Simulation summary

| formula | method | maximum C-H bond length within the adsorbate [Å] | intra-adsorbate C–C bond length [Å] |
|---|---|---|---|
| C₂H₆* on Al/Co-terminated CoAl(110) | rev-vdW-DF2 | 1.11 | 1.52 |